PBEsol gives tetragonal BaSrLa2Ti4O12 in I4/mmm a DOS within ~0.4 eV of EF of 0.264 states/eV per atom and an E_mix (ref. BaLaTi2O6 and SrLaTi2O6, both P4/mmm) of 1.417 meV per atom. rev-vdW-DF2 gives tetragonal Sr5Ge3 in I4/mcm a DOS within ~0.4 eV of EF of 0.544 states/eV per atom. PBEsol gives LaPt3Au in Imm2 a DOS within ~0.4 eV of EF of 0.838 states/eV per atom, a G_VRH of 20.96 GPa, a polycrystalline Young's modulus (Hill) of 60.17 GPa, a maximum phonon frequency at Γ (simulation cell) of 198.3 1/cm, a νH of 0.435 and a longitudinal acoustic velocity (polycrystalline average) of 3.382 km/s. BEEF-vdW gives a neutral Pt-on-Cu antisite in NbPt5Cu2 in C2/m (32-atom cell) a DOS within ~0.4 eV of EF of 0.639 states/eV per atom. PBEsol gives orthorhombic EuAuZn2Ge in Fmm2 a DOS within ~0.4 eV of EF of 1.575 states/eV per atom, a spin polarization near EF of 80.12 %, a G_VRH of 36.37 GPa, a polycrystalline Young's modulus (Hill) of 95.25 GPa, a highest spin magnetic moment among all atomic sites of 6.724 Bohr magnetons and a νH of 0.310. HSE06 gives a neutral missing Pd atom (next to 1 Au, 8 Pd and 3 Sb) in monoclinic Pd6AuSb2 in C2/m (supercell of 36 atoms) a DOS within ~0.4 eV of EF of 0.342 states/eV per atom. r²SCAN predicts that neutral interstitial Ga in cubic MgGa12 in Im-3 (supercell of 26 atoms) has a DOS within ~0.4 eV of EF of 0.347 states/eV per atom. r²SCAN gives a neutral missing Ta atom in hexagonal Ta2CSi in P6_3/mmc (supercell of 32 atoms) a DOS within ~0.4 eV of EF of 0.363 states/eV per atom.